{"compound": "CaZnHf2O4F4", "space_group": "Cm", "method": "GGA-PBEsol", "mean separation ⟨d⟩ between calcium and its 8 closest neighbors [Å]": 2.401, "mean separation ⟨d⟩ between zinc and its 8 closest neighbors [Å]": 2.360}